Formula, Space group, Case, Theory, Maximum local spin moment [μB]
V2PbP4O14, P-1, -, DFT-PBE, 1.868
lanthanum manganese cobalt oxide LaMn4Co3O12, Im-3, -, DFT-r2SCAN, 3.480
MnSr2Ge2O8, P4bm, -, DFT-r2SCAN, 2.660
Lu-Mn-Co compound Lu5Mn6Co13, R-3m, -, DFT-PBE, 1.520
bismuth chromium tin oxide BiCrSnO5, C2/m, -, PBE+U, 1.050
GaCrS2I2, -, two-dimensional structure, RPBE, 3.169
zinc nickel iron oxide ZnNiFe4O8, R3m, -, DFT-r2SCAN, 4.148
rhombohedral neodymium oxyfluoride, -, -4.5% (0001) biaxial strain, DFT (LDA), 2.963